First-principles data

With LAK on r2SCAN geometries, we obtain for an O atom (bonded to 1 Ga and 2 Zn; to 1 In, 1 Ga and 2 Zn without the defect; 3.84 Å from the defect) at interstitial H (charge -1; as a hydroxyl; nearest metals Ga at 2.3 Å, Ga at 2.5 Å, In at 2.7 Å, In at 2.9 Å and Ga at 2.9 Å) in a-InGaZnO4 (cooling rate 3 K/ps) (remark: such values missed their lab check; a learned potential made the glass; it may ionize in a larger cell; metals trap two of the electrons, and in HSE06 such forms are almost never as stable as charge +1; includes a lasting rearrangement of the glass) a ¹⁷O quadrupolar coupling constant C_Q of 4.96 MHz.